* Cu₉Al₂Ge (P4/mmm, no. 123), antimony atom occupying a germanium lattice site, 1 in 4: PET-OMAD-S (machine-learned potential) substitution energy 0.54 eV
* Cr3Si-type Mo₃Al, scandium atom occupying an aluminum lattice site, 1 in 8: PET-OMAD-S (machine-learned potential) substitution energy 1.76 eV
* half-Heusler TiPtGe, zinc atom occupying a titanium lattice site, 1 in 8: DFT (LDA) (remark: doubtful: it includes the strain energy of another functional's geometry) substitution energy 2.48 eV
* Sc₃In₂AlN₆ (P3̄m1, no. 164), phosphorus atom occupying a nitrogen lattice site (site 3 of 3), 1 in 18: rSCAN (remark: doubtful: it includes the strain energy of another functional's geometry) substitution energy 2.50 eV
* Ca3Pt3Cu (Cmcm), Zn substituting for Cu, 1 in 6: optPBE-vdW (remark: doubtful: it includes the strain energy of another functional's geometry) substitution energy -0.58 eV
* Ta3Ru4Al (P4/mmm), Ge substituting for Al, 1 in 4: DFT-r2SCAN substitution energy 1.42 eV
* In₆Al₇ (R3̄m, no. 166), mercury atom occupying an indium lattice site (16-fold site), 1 in 24: DFT-r2SCAN (remark: doubtful: the reference from which the result counts may be unsound) substitution energy 0.16 eV
* Mg2Ga (P63/mmc), Ca substituting for Mg, 1 in 36: DFT-PBEsol substitution energy -0.94 eV